[r2SCAN+rVV10] M-phase (P21/c) ZrO₂ (001) film with 6 layers of metal ions and vacuum on both sides, 2×1 cell, bare, doped with 2 Al for Zr and 1 O vacancy per 54 Å² cell, dopants in the middle layers (remark: not checked against measurements; the doped film is only metastable): average bond-vector distortion on doping, cation layer 1 from the surface, two-face average = 0.11 Å, average bond-vector distortion on doping, cation layer 2 from the surface, two-face average = 0.18 Å, average bond-vector distortion on doping, cation layer 3 from the surface, two-face average = 0.47 Å
[r2SCAN+rVV10] M-phase (P21/c) HfO₂ (1̄11) film with 6 layers of metal ions and vacuum on both sides, bare, doped with 1 Zr for Hf per 44 Å² cell, dopants in the outermost cation layer (remark: not checked against measurements): mean Δ bond vector, doped vs undoped, in cation layer 1 from the dopant-side face = 0.02 Å, mean Δ bond vector, doped vs undoped, in cation layer 2 from the dopant-side face = 0.00 Å, mean Δ bond vector, doped vs undoped, in cation layer 3 from the dopant-side face = 0.00 Å, mean Δ bond vector, doped vs undoped, in cation layer 4 from the dopant-side face = 0.00 Å, mean Δ bond vector, doped vs undoped, in cation layer 5 from the dopant-side face = 0.00 Å, mean Δ bond vector, doped vs undoped, in cation layer 6 from the dopant-side face = 0.00 Å